## CsNpF8 (P4/nmm)
DFT (r2SCAN) results
r2SCAN gap without the coupling: 2.23 eV

## monoclinic Rb2BeBr4 (No. 11)
DFT (r2SCAN) results
r2SCAN gap without the coupling: 5.24 eV

## monoclinic C14H8Br2F2O2 (No. 14)
DFT (r2SCAN) results
r2SCAN gap without the coupling: 4.00 eV

## tetragonal Cs2SnBr2F4 (No. 139)
DFT (r2SCAN) results
r2SCAN gap without the coupling: 4.06 eV

## Ca(OH)Br (P63mc)
DFT (r2SCAN) results
r2SCAN gap without the coupling: 5.20 eV

## monoclinic TlAcW2O8 (No. 15)
DFT (r2SCAN) results
r2SCAN gap without the coupling: 4.07 eV

## Sr7H12Cl2 (P-6)
DFT (r2SCAN) results
r2SCAN gap without the coupling: 4.42 eV

## orthorhombic Rb2Ag2ZrSe4 (No. 21)
DFT (r2SCAN) results
r2SCAN gap without the coupling: 2.13 eV

## monoclinic Tl3Cd2SbO6 (No. 12)
DFT (r2SCAN) results
r2SCAN gap without the coupling: 1.04 eV

## triclinic HfP2O7 (hafnium pyrophosphate) (No. 2)
DFT (r2SCAN) results
r2SCAN gap without the coupling: 6.06 eV

## Ag2TaSbO6 (Fm-3m)
DFT (r2SCAN) results
r2SCAN gap without the coupling: 2.36 eV

## TlInSn2Br6 (R3)
DFT (r2SCAN) results
r2SCAN gap without the coupling: 2.90 eV